Q: What does DFT-HSE06 give for B3 beryllium telluride (+0.5% uniaxial strain parallel to [111])?
A: The calculated Eg (direct) is 4.415 eV.
As measured, unstrained BeTe (F-43m) has a smallest direct gap of 4.1 eV (298 K).

Q: What does GW (G0W0 from PBE) give for ordered Ga0.5Al0.5As (space group P3m1, no. 156) (at p = 4 GPa)?
A: The calculated Eg (direct) is 1.784 eV.

Q: What does GW (G0W0 from PBE) give for half-Heusler AuScSn (at p = 1.5 GPa)?
A: The calculated Eg (direct) is 1.726 eV.

Task: estimate the DFT-PBE result for zinc-blende ZnTe.
Answer: calculated Eg (direct) 1.124 eV
In the lab, it shows a band gap of 2.3 eV (bulk).